1. cubic Y4Ge3 in I-43d, (321) surface: DFT (r2SCAN) surface energy σ 1.30 J m⁻²
2. triclinic Mg2Mn3O7 in P-1, V_O[0]: DFT (r2SCAN) change in total supercell magnetisation on introducing a vacancy 0.00 μ_B
3. hexagonal Hf6PtAl2 in P-62m: DFT (r2SCAN) calculated electronic band gap 0.00 eV
4. orthorhombic Sc4SiS2 in Cmcm, (023) surface: DFT (r2SCAN) surface energy σ 1.10 J m⁻²
5. Co3Se4 in C2/m, (30-1) surface: DFT (r2SCAN) surface energy σ 0.52 J m⁻²
6. monoclinic NiIr3O6 in P2/m: DFT (r2SCAN) cell volume per atom 11.0 Å³/atom
7. rhombohedral Mn2TaSe6 in R-3: r²SCAN+rVV10 density 6.40 g cm⁻³, decomposition energy ΔE_d (compound minus competing phases) 35 meV atom⁻¹, cohesion energy 4.24 eV/atom, density of states at the Fermi level 0.34 per eV per atom
8. orthorhombic CrNb8Mo7O32 in Fmmm: r²SCAN+U E_form -2.59 eV/atom
9. trigonal BaZnO2 in P3121: hybrid DFT (HSE06) calculated smallest direct band-gap energy E_g,dir 3.95 eV
10. orthorhombic Ba3Zn2In3 in Cmcm: r²SCAN+rVV10 bulk modulus 32 GPa
11. rhombohedral Y3InO6 in R-3, (21-34) surface: band alignment in G0W0 (on r²SCAN's bands) G₀W₀ ionization energy (IE) of the lowest-energy facet 6.82 eV, EA (G0W0) 1.06 eV
12. 8H-SiC in P63mc, (11-20) surface: r²SCAN+rVV10 E_vac − E_CBM (semilocal DFT) 4.08 eV, semi-local DFT ionization potential (IP) 6.18 eV; vs experiment: SiC (6H, P63mc): electron affinity = 3.8 eV; SiC (phase not stated): ionisation energy = 6.5 eV (approximate value)